Crystal	Space group	Functional	Shear modulus μ [GPa]	Young's modulus [GPa]
Cd3BeS4	I-42m	r2SCAN	25	66
Mn2CoGe	I-4m2	r2SCAN	75	187
Zn3BeTe4	P-43m	r2SCAN	28	72
CoAlGe	Pnma	r2SCAN	76	192